Calculated properties

CuAuO2 [P63/mmc, no. 194]
functional: r²SCAN
DOS(EF): 0.30 per eV per atom

Ca3Rh2Pt2Ge4 [Immm]
functional: r²SCAN
DOS(EF): 0.38 per eV per atom

Mg3PtBi [P21/m, no. 11]
functional: r²SCAN
DOS(EF): 0.25 per eV per atom

Zr2TiN3 [Immm, no. 71]
functional: r²SCAN
DOS(EF): 0.38 per eV per atom

PtTi3N2 [P63/mmc]
functional: r²SCAN
DOS(EF): 0.43 per eV per atom

Ca11Ga7 [Fm-3m, no. 225]
functional: r²SCAN
DOS(EF): 0.48 per eV per atom

Ba2AgSn [Fm-3m, no. 225]
functional: r²SCAN
DOS(EF): 0.88 per eV per atom

CaYAgGe [F-43m, no. 216]
functional: r²SCAN
DOS(EF): 0.34 per eV per atom

FeB-type EuCu
functional: r²SCAN
DOS(EF): 0.63 per eV per atom

platinum sesquisulfide [R-3m, no. 166]
functional: r2SCAN+rVV10
DOS(EF): 0.21 per eV per atom

Pd8Cu2Au3 [P2/m, no. 10]
functional: r²SCAN
DOS(EF): 1.03 per eV per atom

Ba5NiAu [C2/c, no. 15]
functional: r²SCAN
DOS(EF): 0.58 per eV per atom

Ni6Cu5Zn [Immm, no. 71]
functional: r²SCAN
DOS(EF): 0.78 per eV per atom

La6NiRu2Cl3 [C2/m, no. 12]
functional: r2SCAN+rVV10
DOS(EF): 0.36 per eV per atom

La4Ir2Te [R-3m, no. 166]
functional: r2SCAN+rVV10
DOS(EF): 0.37 per eV per atom

Ca4HgSn2 [R-3m, no. 166]
functional: r²SCAN
DOS(EF): 0.022 per eV per atom